Calculated properties

DFT-PBEsol gives Ga₂CuAuO₄ (P-6m2) (remark: without LO-TO splitting) a highest Γ-point phonon frequency of 727 cm^-1. DFT-r2SCAN gives the neutral Sb vacancy (site 4 of 4) in ordered Ga₀.₇₅Al₀.₂₅Sb (Pm) (32-atom cell) an average outward breathing displacement of the defect's nearest neighbours of -0.324 Å and a maximum host-atom displacement of 0.558 Å. DFT-HSE06 gives the In₃SbTe₂(100) surface (Immm) (4.3 Å film) a theoretical bandgap of 0.00 eV. PET-OMat-S (machine-learned potential) gives chalcopyrite CuInSe2 (I-42d) a B0 of 54 GPa. Experimentally, it has a bulk modulus of 62 GPa (chalcopyrite). DFT-PBEsol predicts that the neutral Sc vacancy (next to 4 Au and 4 Pt) in Au₃PtSc₄ (Pmmm) (32-atom cell) has a D(E) averaged from about 0.4 eV below to about 0.4 eV above EF of 0.705 states/eV per atom. MACE-MPA-0 (machine-learned potential) gives Ga₃In₂ScN₆ (P3m1) an elastic tensor component C44 of 39.88 GPa and a Poisson's ratio νH in the Hill approximation of 0.303. DFT-PBEsol predicts that SnHgAg₂S₂Se₂ (P1) has a cell volume per atom of 25.6 Å^3/atom. vdW-DF3-opt1 predicts that an ultrathin sheet of ordered Hf₀.₇₅Ti₀.₂₅Se₂ (R-3m) (2 layers) (remark: doubtful: the gap is so narrow that the bands may be crossed or inverted) has a theoretical minimum direct band gap of 0.102 eV.